Simulation summary

LiScIrSb [F-43m, cubic] / MS2 / volume 16.3 Å³ per atom
SrMgPdGe2 [F222, orthorhombic] / mBEEF / volume 20.7 Å³ per atom
Ga2AlIn2As5 [R3m, rhombohedral] / HISS / volume 24.6 Å³ per atom
AgNiP [I4/mmm, tetragonal] / r²SCAN / volume 14.3 Å³ per atom